Simulation summary

| Formula | Symmetry | Theory | Calculated Eg^dir [eV] | Calculated fundamental gap including spin–orbit effects [eV] | Density [g/cm³] | E_hull (compound itself excluded from the hull) [meV per atom] |
|---|---|---|---|---|---|---|
| As2Cs8Se9 | P-1 | HSE06+D3 | 2.23 | 2.19 | 4.55 | 35 |